Task: estimate the Boltzmann equation in r2SCAN+rVV10 result for Mg5Te4S [I-4m2, No. 119].
Answer: relative coherence contribution to the lattice thermal conductivity at 300 K (BTE, r2SCAN) 1.29 %, κL,max/κL,min at 300 K (r2SCAN, BTE) 1.54, lowest principal lattice thermal conductivity at 300 K from the phonon Boltzmann equation with r2SCAN force constants 5.59 W/(m·K), r2SCAN BTE mode-averaged phonon linewidth normalized by frequency at 300 K 0.91 % and Tr(κL)/3 at 300 K from DFT (r2SCAN) and the Boltzmann transport equation 7.62 W/(m·K)